| compound | symmetry | functional | V/N [Å^3/atom] |
|---|---|---|---|
| ScCu₂Ga₂ | P4/nmm | r2SCAN meta-GGA | 15.6 |